OH-terminated amorphous SiO2 (4.1 OH nm⁻²), MoCl5 adsorbed on a full inhibitor layer of (dimethylamino)trimethylsilane (bound by SiMe3(NMe2) + H* → SiC3H9* + C2H7N; 2.8 per nm²), 1.45 nm² cell, gas at 10 Pa by transition-state theory on optB88-vdW//r2SCAN+rVV10 (remark: not checked against measurements; one patch of a glass that a learned potential made; the slab has a lower form; with estimated vibrations) => log10(θ) at adsorption-desorption equilibrium for the intact molecule, 400 °C, reactions ignored -7.9
bare (0001)-oriented cobalt surface, N atom (bonded to 3 Co of the surface) of reacted NF3 (split into N (on Co) and 3 × F (on Co)), coverage 1.19 per nm² by r2SCAN ΔSCF on r2SCAN+rVV10 geometries (remark: its lab check passed, but had no case like this; other products may be lower) => EB(N 1s) (EF = 0, calibrated to one experimental line) 396.23 eV
In5Bi3 [I4/mcm], r2SCAN structure by LAK + Boltzmann transport with a constant mean free path (remark: not checked against measurements; without dispersion, so weakly bound layers or chains may lie too far apart) => transverse orbital magnetoresistance Δρ/ρ at Bλ = 100 T nm (averaged over three axes) 11 %, transverse orbital magnetoresistance Δρ/ρ at Bλ = 1000 T nm (averaged over three axes) 190 %, longitudinal orbital MR ratio [ρ(B) − ρ(0)]/ρ(0) at Bℓ = 100 T nm, three-axis mean 5.5 %, longitudinal orbital MR ratio [ρ(B) − ρ(0)]/ρ(0) at Bℓ = 1000 T nm, three-axis mean 56 %
gas-phase dissociative ionization e⁻ + NiCl2(py) → NiCl(py)⁺ + Cl + 2 e⁻, py: pyridine by ωB97M-V//ωB97X-D3(BJ) (remark: not checked against measurements) => thermodynamic energy threshold E_thr at 0 K 10.71 eV
reactant complex of the gas-phase reaction HfCpCl3 + Si(OCH3)(OSiH3)3 → Hf(CH3O)Cl3 + Si(OSiH3)3(cyclo[CHCHCHCHCH]), singlet; second reactant: a molecular model of a methoxy group; surface modeled: silica by r2SCAN-D4//ωB97X-D3(BJ) (remark: not checked against measurements) => enthalpy at 298 K with respect to the infinitely separated reactants -21.5 kJ/mol
sulfur replacing aluminum at a Σ9 (221)/[1-10] symmetrical tilt grain boundary in NiAl with the CsCl structure, 1.35 solute atoms per nm² by r2SCAN meta-GGA (remark: a lower structure may exist) => nearest-neighbour S–Ni spacing (minimum) 2.24 Å, nearest-neighbour S–Al spacing (minimum) 2.43 Å, Bader partial charge on the S solute -1.06 e, change in grain boundary normal expansion with respect to the clean boundary -0.05 Å
amorphous In-Ga-Zn-O (In:Ga:Zn = 2:3:1), Ga atom (bonded to 4 O; 3.91 Å from the defect) at an O vacancy holding two H (charge +2; as one H on metal and a hydroxyl; the missing O was bonded to 2 In, 1 Ga and 1 Zn; nearest metals Ga at 1.8 Å, In at 2.2 Å, Zn at 2.5 Å, In at 2.5 Å and In at 3.6 Å) by LAK on r2SCAN geometries (remark: such values missed their lab check; a learned potential made the glass) => ⁷¹Ga quadrupolar coupling constant C_Q -20.1 MHz
bare (111)-oriented iridium surface, C atom (in CH; bonded to H, and to 3 Ir of the surface) of reacted CH2 (split into CH (on Ir) and H (on Ir)), coverage 0.98 per nm² by PBEsol ΔSCF on r2SCAN+rVV10 geometries (remark: not checked against measurements; other products may be lower) => XPS chemical shift of C 1s vs. C bonded to 4 H in CH4(g) (adsorbate-free surface work function added) -1.28 eV
gas-phase reaction GaI3 + HF → GaFI2 + HI by ωB97M-V//PBE0-D3(BJ) (remark: not checked against measurements; the saddle lies below the separated products; the barrier from the reactants' complex may be much higher) => HTS − ΣH(separated reactants) at 298 K, one step 34.5 kJ/mol, ΔG‡ (298 K, 1 bar), one step, relative to separated reactants 74 kJ/mol, ΔG‡ (500 K, 1 bar), one step, relative to separated reactants 101 kJ/mol, ΔG‡ (700 K, 1 bar), one step, relative to separated reactants 128 kJ/mol
wurtzite BeO [P63mc, No. 186], diffusion of the N_O-V_O complex, path: the lowest for long-range travel within one plane, charge +1 by r2SCAN meta-GGA (remark: not checked against measurements) => migration barrier 2.56 eV
a-Si3N4 slab terminated by NH2 (4.3 nm⁻²) and NH (4.3 nm⁻²), 1,2-ethanedithiol adsorbed, 1.16 nm² cell by transition-state theory on optB88-vdW//r2SCAN+rVV10 (remark: not checked against measurements; one patch of a glass that a learned potential made; the slab has a lower form) => activation energy for molecular desorption from the Arrhenius equation at 250 °C 0.77 eV, log10 of the molecular desorption rate constant in s⁻¹ at 150 °C 7.2, log10 of the molecular desorption rate constant in s⁻¹ at 250 °C 9.0, log10 of the molecular desorption rate constant in s⁻¹ at 350 °C 10.2, log10 of the molecular desorption rate constant in s⁻¹ at 450 °C 11.0
gaseous EtCp, name: ethylcyclopentadienyl radical by CCSD(T)//ωB97X-D3(BJ) (remark: not checked against measurements) => vertical ionization energy 8.08 eV, electron affinity (vertical) 1.47 eV, E(neutral) − E(anion) at the anion's equilibrium geometry 1.91 eV
Si-I, Nb substitutional, charge 0, spin 1/2, about D2d symmetry, nucleus: Si with 4 Si at 2.34 to 2.36 Å, 3.88 Å from the atom with the most spin, mean of 8 alike by r2SCAN on HSE06 geometries (remark: the isotropic part lacks core polarization) => ²⁹Si Fermi contact term -31.2 MHz, anisotropic part b of the silicon-29 hyperfine interaction (where A∥ = a + 2b) -1.23 MHz
gaseous AlH2(OMe), name: dihydrido(methoxo)aluminium by binary-encounter-Bethe (BEB) theory on Hartree-Fock orbitals with an ωB97M-V threshold (remark: not checked against measurements) => 100 eV total electron ionisation (EI) cross-section 7.70 Å², 200 eV total electron ionisation (EI) cross-section 6.08 Å², 500 eV total electron ionisation (EI) cross-section 3.56 Å², 1000 eV total electron ionisation (EI) cross-section 2.15 Å²
reactant complex of the gas-phase protolysis MoH2Cp2 + HCOOH → MoH(HCOO)Cp2 + H2, singlet by PW6B95-D3(BJ)//ωB97X-D3(BJ) (remark: not checked against measurements) => enthalpy at 298 K with respect to the infinitely separated reactants -37.5 kJ/mol
ZrHfO4 [Pc, No. 7], oxygen–zirconium divacancy, polar orthorhombic phase, Hf and Zr in alternate (001) planes, charge -3, spin 1/2, on the O site with 1 Hf and 2 Zr at a mean 2.11 Å, about C1 symmetry, nucleus: O with 2 Hf at 2.13 to 2.22 Å and 2 Zr at 2.13 to 2.33 Å, 2.13 Å from the atom with the most spin by PBEsol on HSE06 geometries => a_iso(¹⁷O) -12.3 MHz, anisotropic part b of the ¹⁷O hyperfine interaction (A∥ = a_iso + 2b) -5.12 MHz, ¹⁷O quadrupolar coupling constant CQ -1.10 MHz, integrated spin magnetization in the atom's Voronoi volume 0.078 electrons
Ru [P63/mmc, No. 194], solute Au on the (0001) surface, unreconstructed, with the A step (close-packed, with a square microfacet), on the vicinal (01-19) surface with terraces 10.5 Å wide on average, between A and B steps in turn, one Au per 8.1 Å of step, with Au as an adatom on the terrace, in an fcc hollow by DFT (PBEsol) => height h above the ideal (unrelaxed) terrace 2.11 Å, nearest Au–Ru separation 2.67 Å
aqueous [Hf(C2H3O2)(OH)5]²⁻, distorted pentagonal bipyramidal, singlet, ligand bound by 2 carboxyl O; ligand, in any protonation state: acetate by B3LYP-D4/C-PCM with no outer waters => shortest Hf–O(carboxyl) bond length 2.414 Å, maximum bond length d(Hf–O) to the ligand's carboxyl oxygen 2.425 Å, shortest distance from Hf to a coordinated hydroxide oxygen 2.102 Å, longest Hf–OH bond length 2.125 Å
wurtzite Al0.67Sc0.33N with 8.33% Ga on the cation sublattice, (0001) film at 0% biaxial strain, one quasi-random Al28Sc16Ga4N48 cell by DFT (PBEsol) (remark: the same calculation in r2SCAN+rVV10 missed its lab check) => k_t² 22.2 %
the reaction SiI2* → SiI* + I* on Si-terminated C49-TiSi2(021) (axes a < c < b) by r2SCAN+rVV10//rev-vdW-DF2 (remark: the same calculation in rev-vdW-DF2 missed its lab check; the saddle has no imaginary mode on a rigid slab) => TS energy vs. gas-phase reactant -2.58 eV
Rh [Fm-3m, No. 225], free-standing 0.88 nm thick (111) film, 4 atomic layers by r2SCAN meta-GGA (remark: its moments are unsure) => maximum atomic magnetic moment 0.00 μ_B
TaN [P-6m2], WC-type structure, in tension along [2-1-10], other stresses relaxed by RPBE (remark: the same calculation in r2SCAN missed its lab check) => ideal tensile strength σ_ideal at the first Cauchy stress maximum 59.1 GPa
C at the coincidence interface of Cu(111) with Ta-terminated trigonal Ta2N(0001), one solute atom per 0.72 nm², matched at 13:9 surface cells, rotated by 13.9°, Ta2N strained by -1.2% and -1.2% by RPBE (remark: the same calculation in r2SCAN missed its lab check; an idealized interface, with no sites tried inside the Ta2N; the conductor would break within itself first) => solute-induced change in the work of separation per solute atom in the Rice-Wang model, solute on the Cu side after fracture (negative = embrittling) 1.72 eV
amorphous In-Ga-Zn oxide (In:Ga:Zn = 3:1:2), Zn atom (bonded to 5 O; to 4 O without the defect; 2.54 Å from the defect) at interstitial H (charge +1; as a hydroxyl; nearest metals In at 2.5 Å, Zn at 2.5 Å, Zn at 2.5 Å, Ga at 2.7 Å and Ga at 3.0 Å) by HSE06 on r2SCAN geometries (remark: such values missed their lab check; a learned potential made the glass) => ⁶⁷Zn quadrupole coupling constant (C_Q) -10.8 MHz